bare W(110) surface, surface W atom (bonded to 10 W, and to C of the adsorbate; 0.1 Å above the adsorbate-free surface's top heavy atom; one of 2 alike) beside the adsorbed product of the step CoCp(CO)2 → Co(C5H5)(CO)* + CO*, θ = 0.88 nm⁻² by r2SCAN ΔSCF on r2SCAN+rVV10 geometries (remark: its lab check passed, but had no case like this; the product may have lower forms) -> core-level W 4f7/2 binding energy (from the Fermi level, calibrated to one measured line) 31.19 eV, core-level W 4f7/2 binding-energy shift (relative to the substrate's own line) -0.20 eV, initial-state part of the W 4f7/2 shift (relative to the substrate's own line) -0.16 eV, final-state (screening) part of the W 4f7/2 shift (relative to the substrate's own line) -0.04 eV